Simulation summary

Q: What does HSE06 hybrid DFT give for $\mathrm{Ir_{Pt}}$ (next to 3 Hf, 1 In and 8 Pt) in HfPt$_4$In (P2$_1$/m, No. 11) (1 out of 16)?
A: The density of states N(E) averaged over approximately E$_F$ ± 0.4 eV is 0.324 states/eV per atom.

Task: estimate the HSE06 hybrid DFT result for a neutral Zr vacancy (site 2 of 2) in HfZr3Co4 (Pmmm) (32-atom cell).
Answer: density of states N(E) averaged over approximately E$_F$ ± 0.4 eV 0.672 states/eV per atom

Task: estimate the SOGGA result for Ba$_3$SrLa$_4$N$_4$Se$_4$ (P1, No. 1) (remark: doubtful: it includes the strain energy of another functional's geometry).
Answer: alloy formation enthalpy from the Pca21 parent compounds BaLaNSe and SrLaNSe 7.977 meV per atom

Task: estimate the GGA-PBEsol result for Sb substituting for Ge (next to 6 Co and 3 Ti) in TiCoGe (P31m) (1 in 9).
Answer: a-axis lattice constant 6.109 angstrom, unit-cell parameter c 3.771 angstrom, average nearest-neighbor distance at the 9-coordinate dopant site 2.598 angstrom and volume change per atom 2.200 %

Task: estimate the HSE06 hybrid DFT result for Na$_3$BaSr$_2$AsSb$_2$ (Amm2, No. 38).
Answer: cell volume per atom 31.6 Å³/atom

Task: estimate the SOGGA11 result for $\mathrm{Li_{Au}}$ in CaY$_2$Au$_2$CuIn$_3$ (Cm, No. 8) (1 out of 6).
Answer: density of states N(E) averaged over approximately E$_F$ ± 0.4 eV 0.496 states/eV per atom

Q: What does r2SCAN meta-GGA give for the (11-20) surface of TaSn2 (P6222) (8.9 Å film)?
A: The surface energy σ is 1.14 J/m².

Q: What does r2SCAN meta-GGA give for $\mathrm{Hg_{Zn}}$ (site 1 of 4) in Cd$_2$Zn$_4$S$_3$Se$_3$ (Pm, No. 6) (1 out of 8)?
A: The ΔE$_{sub}$ is 1.38 eV.

Q: What does GGA-PBEsol give for CoCu$_5$Al(11$\bar{2}$0) surface (R3m, No. 160) (thickness t = 3.8 Å)?
A: The E$_{vac}$ − E$_F$ is 4.56 eV.

Task: estimate the HSE06 hybrid DFT result for neutral $\mathrm{In_{Sn}}$ in Ni$_8$InSn$_2$ (Immm, No. 71) (simulation box of 33 atoms).
Answer: density of states N(E) averaged over approximately E$_F$ ± 0.4 eV 0.550 states/eV per atom

Task: estimate the HISS result for a slab model of the (110) surface of RhCo (roughly 9 Å in thickness, corresponding to a {100} face of the cubic parent).
Answer: calculated bandgap energy 0.00 eV

Task: estimate the HSE06 hybrid DFT result for lithium tetraselenophosphate (Li$_3$PSe$_4$) (I$\bar{4}$2m, No. 121).
Answer: onset energy of strong light absorption (abs. coeff. 10/μm) 3.772 eV, reflectivity R(λ = 589 nm) 15.08 %, RI at 589 nm 2.270, Im(ñ) at 589 nm 0.000, RI at 193 nm 1.810 and Im(ñ) at 193 nm 1.014

Q: What does optB88-vdW give for $\mathrm{Ce_{La}}$ in LaRu$_4$B$_4$ (P4$_2$/n, No. 86) (1 out of 4)?
A: The density of states N(E) averaged over approximately E$_F$ ± 0.4 eV is 0.607 states/eV per atom.

Task: estimate the r2SCAN meta-GGA result for $\mathrm{Co_{Li}}$ (site 1 of 2) in Li$_2$BeSiTe$_4$ (I$\bar{4}$, No. 82) (1 out of 8).
Answer: a-axis lattice constant 6.225 angstrom, unit-cell parameter c 11.20 angstrom, average nearest-neighbor distance at the 4-coordinate dopant site 2.605 angstrom and volume change per atom -1.539 %

Q: What does rVV10 give for neutral $\mathrm{V_{Pt}}$ (site 2 of 2) in TiPt$_3$Se$_8$ (P$\bar{3}$m1, No. 164) (36-atom simulation cell, with respect to the elemental phases)?
A: The formation energy E$_f$ is 3.00 eV.

Q: What does HSE06 hybrid DFT give for Ru4AuAl5 (P4/mmm) (remark: doubtful: it includes the strain energy of another functional's geometry)?
A: The formation energy per atom is -0.82 eV/atom.

Q: What does DFT-LDA give for a (010) slab of calcium metaniobate (CaNb$_2$O$_6$) (C2/m, No. 12) (thickness t = 7.6 Å)?
A: The EA is 3.43 eV.

Q: What does HSE06 hybrid DFT give for Co$_2$Ni$_7$(11$\bar{2}$0) surface (P$\bar{3}$1m, No. 162) (thickness t = 8.5 Å) (remark: doubtful: the run may have ended in a false, metastable or unconverged electronic or spin state)?
A: The magnetic moment is 1.08 μ_B/atom.

Task: estimate the LDA+SOC result for $\mathrm{Co_{Ni}}$ in U$_2$Ni$_2$Sn (P4/mbm, No. 127) (x_Co = 12.5%).
Answer: density of states N(E) averaged over approximately E$_F$ ± 0.4 eV 2.147 states/eV per atom, total magnetic moment per cell 3.261 μB, largest atomic spin magnetic moment 0.430 μB and largest magnitude of the atomic orbital moment μ$_L$ 0.383 μB

Task: estimate the GGA-PBEsol result for PdCoGe (P4/nmm, No. 129).
Answer: magnetic moment 0.15 μ_B/atom

Q: What does GFN1-xTB (tight binding) give for NiPtCu$_{12}$ (P$\bar{1}$, No. 2)?
A: The cell volume per atom is 14.0 Å³/atom.

Q: What does GGA-PBEsol give for the (101) surface of Ca2Rh (I4/mcm) (4.6 Å film)?
A: The density of states N(E) averaged over approximately E$_F$ ± 0.2 eV is 0.636 states/eV per atom.

Q: What does mBEEF give for $\mathrm{Si_{Sn}}$ in α-tin monoxide (1 out of 16)?
A: The density of states N(E) averaged over approximately E$_F$ ± 0.4 eV is 0.068 states/eV per atom.

Task: estimate the GGA-PBEsol result for neutral $\mathrm{V_{Nb}}$ in niobium disilicide (NbSi$_2$) (P3$_1$12, No. 151) (simulation box of 27 atoms).
Answer: density of states N(E) averaged over approximately E$_F$ ± 0.4 eV 0.325 states/eV per atom